Computed values

| crystal | symmetry | functional | cell volume per atom [A^3/atom] |
|---|---|---|---|
| SnPb4SeTe4 | I4/mmm, No. 139 | PET-MAD-S 1.6 (machine-learned potential) | 34 |
| Bi2GeN | P63/mmc | r2SCAN meta-GGA | 21 |